Calculated properties

Li4MgHg2Ge (R3m) by PET-MAD-S 1.6 (machine-learned potential) -> K_0 40 GPa
wurtzite ZnO (P63mc), (10-10) surface, 5.6 Å film by PW91 -> theoretical band gap 1.54 eV; vs observed: bulk ZnO (wurtzite, P63mc): band gap 3.37 eV